Calculated properties

When nitrogen loss from adsorbed HCN (HCN* → CH* + N*) on the Mo/Si-terminated (110) slab of tetragonal MoSi2 is calculated with optB88-vdW//rev-vdW-DF2 (remark: the same calculation in rev-vdW-DF2 missed its lab check), the forward activation barrier from the adsorbed reactant is 1.33 eV and the TS energy vs. gas-phase reactant is -0.82 eV.

We ran r2SCAN on HSE06 geometries on Ga_Hf–Y_Zr in HfZrO4 (#7) (polar orthorhombic phase, Hf and Zr in alternate (001) planes, charge -1, spin 1/2, about C1 symmetry, nucleus: O with 1 Ga at 2.00 Å, 1 Hf at 2.29 Å and 1 Y at 2.42 Å, with the most spin) (remark: this charge is never the stable one; in a test radical the isotropic part was over 25% off the all-electron value) and found that its ¹⁷O hyperfine coupling (Axx + Ayy + Azz)/3 is -91.6 MHz and its anisotropic ¹⁷O hyperfine coupling constant b (A∥ = a + 2b) is -110 MHz.

When gaseous Zr(OMe)4(SMe2)⁺ (doublet, cation of: (dimethyl sulfide)tetramethoxozirconium) is calculated with ωB97X-D3(BJ), the energy of zero-point vibrations is 6.670 eV.

When Mo_i in 4H-SiC (#186) (4H polytype, charge +2, spin 1, about Cs symmetry, nucleus: Si with 4 C at 1.88 to 1.89 Å, 3.66 Å from the atom with the most spin, mean of 2 alike) is calculated with HSE06 (remark: the ground state is unsure), the spin-up minus spin-down electron count in the atom's Voronoi cell is 0.007 electrons, the s-projected spin magnetization within the atom's PAW sphere is 0.001 electrons, the atomic p spin population ρp (PAW sphere) is 0.003 electrons and the integrated d spin density inside the atomic PAW sphere is 0.001 electrons.

We ran HSE06 on C_O-H complex near the a-HfO2/a-InGaZn4O7 interface (depth in a-InGaZn4O7 = 3.7 Å, relative to interface 1) (remark: one site in one model; this method missed its lab check) and found that its C-13 A_iso for the atom with the most unpaired spin in the +4 charge state is 57.4 MHz.

We ran LAK on r2SCAN geometries on an O atom (neighbours Ga at 1.86 Å (which has 4 O), Ga at 1.90 Å (4 O), Ga at 1.92 Å (4 O); 3.82 Å from the defect) at an O vacancy (charge +2; the missing O was bonded to 1 In and 2 Ga; nearest metals In at 1.9 Å, Ga at 2.0 Å, Ga at 2.6 Å, Ga at 2.7 Å and In at 3.3 Å) in amorphous In-Ga-O with In:Ga = 1:5 (remark: such values missed their lab check; a learned potential made the glass; includes a lasting rearrangement of the glass) and found that its oxygen-17 quadrupolar coupling C_Q is 4.80 MHz and its η (EFG) is 0.52.

When a Zn atom (bonded to 4 O; to 5 O without the defect; 2.87 Å from the defect) at an O vacancy holding one H (charge +1; as H on metal; the missing O was bonded to 2 Ga and 1 Zn; nearest metals Ga at 1.7 Å, Zn at 2.0 Å, Ga at 2.5 Å, Zn at 2.9 Å and Ga at 3.1 Å) in amorphous Ga-Zn-O with Ga:Zn = 2:1 is calculated with r2SCAN (remark: such values missed their lab check; a learned potential made the glass; includes a lasting rearrangement of the glass), the ⁶⁷Zn quadrupolar coupling constant C_Q is 22.2 MHz and the η (EFG) is 0.61.

We ran DD-RSH-CAM on P_Sb in stibnite Sb2S3 (substitutional on Wyckoff letter c (multiplicity 4), sulfur coordination number 6, mean neighbour distance 2.84 Å) (remark: a lower state may be missing) and found that its (0/+2) thermodynamic transition level above the valence band edge is 0.50 eV and its (0/+2) thermodynamic transition level below the conduction band edge is 1.31 eV.

When the aqueous Si(SiH3)3-H + H2O reaction (Si-H cleavage, Si cluster model) (associative route in pure H₂O, 4 explicit waters in addition to the reactants) is calculated with LC-ωPBE-D3(BJ)/SMD//B3LYP-D4 (remark: this method missed its lab check), the ΔG‡ at 25 °C (maximum rise in G from the reactants or any prior minimum) is 127.3 kJ mol⁻¹ and the lg(k/s⁻¹) per bond from Eyring theory in pure H2O at 25 °C is -9.5.

We ran optB88-vdW on rev-vdW-DF2 geometries on an ordered monolayer of the sulfonic acid C10H5F17O3S (R-SO3H → RSO3* + H*, R = 1H,1H,2H,2H-perfluorodecyl, H* on a surface anion) on bare TiO2(110) in the rutile structure (packing density 2.61 molecules/nm², 1 per supercell) (remark: this kind of calculation missed its lab check; sensitive to the slab's thickness; such changes were mostly too negative) and found that its WF shift vs. uncoated substrate (flat-band vacuum-level step) is -0.14 eV.

We ran HSE06-D3(BJ)//r2SCAN+rVV10 on the reaction Si(SCH3)* + CH3SH(g) → Si(SCH3)2* + H* (on O) at a top Si atom (originally bonded to 4 O) on a-SiO2 with free OH at 1.4 per nm² (1.45 nm² supercell) (remark: not checked against measurements; a state may be metastable; another Si also takes a fifth neighbour, which the equation doesn't show; one patch of a glass that a learned potential made; the site is in a strained three-membered ring; the surface is metastable, as it has a lower form) and found that its ΔE of ligand uptake is -0.32 eV.

When the reaction NH2* + H2S → SH* + NH3 (surface group's replacement) on amorphous Si2N2O with 1.7 NH2, 3.4 OH and 3.4 NH per nm² (1.18 nm² cell) is calculated with r2SCAN+rVV10 (remark: its edge-sharing tetrahedra may be unusually reactive; one patch of a glass that a learned potential made), the length of the new silicon–sulfur bond in the reaction product is 2.11 Å.

When an O atom (bonded to 3 In; 2.65 Å from the defect) at an O vacancy with one H 2.3 Å away (charge -1; as H on metal; the missing O was bonded to 1 In and 2 Zn; the metals nearest to the vacant site are Zn at 1.5 Å, Zn at 1.6 Å, In at 1.8 Å, In at 3.0 Å and In at 3.7 Å) in amorphous In-Zn-O with In:Zn = 5:1 is calculated with r2SCAN (remark: such values missed their lab check; a learned potential made the glass; it may ionize in a larger cell; metals trap two of the electrons, and in HSE06 such forms are almost never as stable as charge +1), the oxygen-17 quadrupolar coupling C_Q is 3.12 MHz and the η (EFG) is 0.75.

We ran HSE06 on r2SCAN geometries on an In atom (bonded to 5 O at 2.03 to 2.23 Å) in amorphous In-Ga oxide (In:Ga = 2:1) (defect-free, quenched sample 5) (remark: such values missed their lab check, which had only other elements; a learned potential made the glass; the sign means little, as η is near 1) and found that its nuclear quadrupole interaction constant C_Q(¹¹⁵In) is 55 MHz.

We ran RPBE on Ru at the coincidence interface of Rh(111) with bcc Ta(110) (one solute atom per 0.75 nm², matched at 6:5 surface cells, rotated by 19.5°, Ta strained by -0.4% and -2.4%) (remark: the same calculation in r2SCAN missed its lab check; an idealized interface, with no sites tried inside the Ta; the conductor would break within itself first) and found that its Rice-Wang ΔW_sep per solute, solute retained on the cleaved Rh surface (< 0 embrittling) is -0.16 eV.

We ran BEEF-vdW on rescaled rev-vdW-DF2 geometries on outward migration of nitrogen at the Al/Ni-terminated (110) surface of NiAl (N_sub → N_ads between lowest-energy sites, starting depth ≤ 2.15 Å, weakest-bound of 7 adatoms per cell (10.0 nm⁻²), the rest coadsorbed) (remark: not checked against measurements; the layer reconstructs the surface, and other reconstructions may be lower; not the effective barrier, as the route passes a lower minimum that would trap the atom) and found that its ETS − EIS without zero-point energy is 0.86 eV.

We ran ωB97M-V/SMD//B3LYP-D4 with no outer waters on the aqueous conversion of [Fe(C2H8N2)3]³⁺ (octahedral, doublet, ligand bound by 6 amine N) to [Fe(C2H8N2)2(C2H9N2)(OH)]³⁺ (octahedral, doublet, ligand bound by 5 amine N, protonated at amine N) (balanced by liquid water; ligand, in any protonation state: ethylenediamine) (remark: not checked against measurements) and found that its ΔG° at 25 °C is 32.0 kJ mol⁻¹.

When one H2 molecule in amorphous HfAl2O5 (at one cell's bottleneck, in a ring of 4 Al, 2 Hf and 6 O atoms, centred 1.5 Å from the nearest atom of the undisturbed glass, closest contact H to O 2.08 Å) is calculated with rev-vdW-DF2 on r2SCAN+rVV10 geometries (remark: not checked against measurements; a learned potential made the glass; for the intact gas, which may also react with the glass), the gas permeation barrier, taken as the maximum insertion energy along the easiest path through the glass with respect to the free gas is 1.51 eV and the ETS − E_min for diffusion (TS: highest point of the easiest path through the glass, min: lowest-energy site) is 0.89 eV.

We ran r2SCAN on r2SCAN+rVV10 geometries on a Cl atom (in Cl2H3N2Si; bonded to Si; one of 2 alike) of the adsorbed product of the step N-SiCl3* + N2H4 → N-SiCl2(NHNH2)* + HCl (earlier: SiCl4 binds at N-H and loses Cl as HCl) on NH2- and NH-covered beta-phase Si3N4(0001) (6.0 and 6.0 per nm², respectively) (adsorbed at an areal density of 0.67/nm²) (remark: the product may have lower forms) and found that its net Bader charge of the chlorine atom in the ground state is -0.78 e, its Q_Bader of Cl (final state, incl. core-hole charge) is 0.01 e, its adsorbate Bader electron gain in the core-hole state (overstates charge transfer) is 0.13 and its range (max − min) of Cl 2p3/2 shifts over like atoms in the initial-state approximation is 0.15 eV.

We ran RPBE//rev-vdW-DF2 on OOH/Ir(111) (methylcyclopentadienyl precoverage 1.9 nm⁻²) (supercell area of 1.61 nm²) (remark: the same calculation in rev-vdW-DF2 missed its lab check on clean surfaces; an adsorbed state may be short-lived) and found that its formation energy relative to H2O(g) and H2(g) is 3.72 eV.

When one impact of a neutral 50 eV Ar atom on bare amorphous Al2O3 (incident along the normal, aimed at a point 0.1 Å from the highest Al atom, on a line that passes 0.10 Å from Al 0.5 Å below the top and 1.69 Å from O at the top, slab at 0 K, depths below the host's highest atom, negative above it) is calculated with r2SCAN molecular dynamics (remark: one trajectory, not a mean; a learned potential made the glass), the increase in potential energy at t = 39.1 fs is 22.02 eV, the increase in potential energy at t = 65.2 fs is 25.14 eV, the increase in potential energy at t = 89.1 fs is 25.66 eV, the increase in potential energy at t = 113.2 fs is 26.44 eV, the increase in potential energy at t = 136.3 fs is 24.28 eV and the increase in potential energy at t = 177.3 fs is 22.13 eV.

We ran r2SCAN on ordered Fe-for-Mo substitution (1 per 16 Mo sites) in Mo (#229) (Mo15Fe cell in Pm-3m, no net charge, uniaxial-stress tension in [100], other stress components zero) and found that its total magnetization per 16-atom cell under 0% tensile strain is 2.51 Bohr magnetons, its total magnetization per 16-atom cell under 1% tensile strain is 2.53 Bohr magnetons, its total magnetization per 16-atom cell under 2.5% tensile strain is 2.59 Bohr magnetons, its total magnetization per 16-atom cell under 5% tensile strain is 2.77 Bohr magnetons, its total magnetization per 16-atom cell under 7.5% tensile strain is 2.92 Bohr magnetons and its total magnetization per 16-atom cell under 10% tensile strain is 3.03 Bohr magnetons.

When W growth on W(110) by thermal ALD, half-cycle A: W(CH3)6, half-cycle B: HCOOH (doses: 10 Pa for 2 s then 100 Pa for 10 s, with 5 s purges) is calculated with a mean-field microkinetic model on RPBE//rev-vdW-DF2 (worse than guessing on published processes) (remark: this model missed its lab check; the model has no sink for the precursor's carbon, so any that stays limits growth; saturation is unsure, as dense layers rebuild the surface; no growth of W, with solid W17O47 favoured; that may be false, as this functional puts deposition too far uphill), the net W gain per ALD cycle at a substrate temperature of 100 °C is 0.00 atoms/nm², the net W gain per ALD cycle at a substrate temperature of 200 °C is 0.00 atoms/nm², the net W gain per ALD cycle at a substrate temperature of 300 °C is 0.00 atoms/nm² and the net W gain per ALD cycle at a substrate temperature of 400 °C is 0.00 atoms/nm².

When an O atom (bonded to 3 In and 1 Zn; 3.56 Å from the defect) at interstitial H (charge -1; as a hydroxyl; nearest metals Zn at 2.5 Å, Zn at 2.6 Å, In at 2.7 Å, In at 2.8 Å and In at 2.9 Å) in amorphous In-Zn oxide (In:Zn = 2:1) is calculated with r2SCAN (remark: not checked against measurements; a learned potential made the glass; metals trap two of the electrons, and in HSE06 such forms are almost never as stable as charge +1; includes a lasting rearrangement of the glass; without the cell's charged background, about 0.2 eV higher per unit of positive charge; with the core hole its sign may differ), the initial-state oxygen 1s core-electron binding energy minus its mean value in the film without defects is -0.05 eV and the initial-state chemical shift of the O 1s XPS binding energy from the same atom's defect-free value is -0.23 eV.

We ran HSE06 on Ba_Hf–V_O in monoclinic HfO2 (charge -3, spin 1/2, on the O site with 3 Hf at a mean 2.08 Å, about C1 symmetry, nucleus: O with 4 Hf at 2.13 to 2.23 Å, 5.32 Å from the atom with the most spin) and found that its ¹⁷O hyperfine coupling (Axx + Ayy + Azz)/3 is -8.53 MHz, its anisotropic ¹⁷O hyperfine coupling constant b (A∥ = a + 2b) is -0.79 MHz, its eQV_zz/h at the ¹⁷O nucleus is -1.09 MHz, its quadrupole asymmetry parameter is 0.54, its spin-up minus spin-down electron count in the atom's Voronoi cell is 0.004 electrons and its s-projected spin magnetization within the atom's PAW sphere is 0.001 electrons.

When Li migration by the vacancy mechanism in Mo2C (Pbcn) (on Mo's site, paired with a vacancy of Mo, axes a < c < b) is calculated with r2SCAN (remark: this method missed its lab check), the activation energy of diffusion at a fixed vacancy concentration is 2.61 eV.

We ran HISS on oxygen interstitial (O_i) in amorphous In-Ga oxide with In:Ga = 1:1 (site hosting a peroxide anion at net defect charge 0, cation–O distances 1.91 Å (Ga) and 2.38 Å (In) for one atom, 2.12 and 2.13 Å (both In) for the other) (remark: a learned potential made the glass; not checked against measurements, and a related check on crystals missed; a single hole may be bound too weakly; one site in one model) and found that its effective correlation energy U_eff is -1.19 eV.

When aqueous-phase Si–C scission by HF in the Si(OH)3-CH2SiH3 cluster model of SiC or SiCO (associative alternative to the lowest reaction path identified, at 1 M etchant with 3 more explicit waters) is calculated with DLPNO-CCSD(T)/CBS//B3LYP-D4 plus ωB97M-V/SMD solvation (remark: this method missed its lab check), the ΔG‡ at 25 °C (maximum rise in G from the reactants or any prior minimum) is 170.2 kJ mol⁻¹.

When Au_Al in Ni2Al3 (#164) (most stable of the symmetry-inequivalent sites) is calculated with PBEsol on r2SCAN geometries (remark: not checked against measurements), the heat of solution of gold (references: bulk Au and bulk Al) is 0.97 eV.

When Li on an interstitial site at the Shockley partial with a 90° angle between Burgers vector and dislocation line in C (#227) (Burgers vector 1/6⟨112⟩, line along ⟨110⟩, glide plane (111), core structure: glide set, with the double-period reconstruction, one defect per 10.1 Å of line) is calculated with HSE06 on r2SCAN geometries (remark: the same calculation in r2SCAN missed its lab check in Si), the dislocation binding energy for a Fermi level 0.01 eV above the valence band maximum, positive if attractive is 2.40 eV and the dislocation binding energy for a Fermi level 4.81 eV above the valence band maximum, positive if attractive is 4.84 eV.

We ran TASK on interstitial H near the interface of HfO2 on GaN(0001) (2.5 Å into the GaN from interface 1, the Ga face, (0001), of GaN against HfO2, bonded to 1 N at charge +1, bonded to 3 Ga at charge -1) (remark: one site in one model; the same calculation in HSE06 missed its lab check) and found that its energy of the +1/-1 transition level relative to the valence-band edge of GaN is 2.40 eV.

We ran r2SCAN on the Si-rich antiphase boundary on (0 0 1) with displacement vector 1/3[0 0 1] in C11b WSi2 and found that its site-to-nucleus distance of the largest interstitial site is 1.76 Å.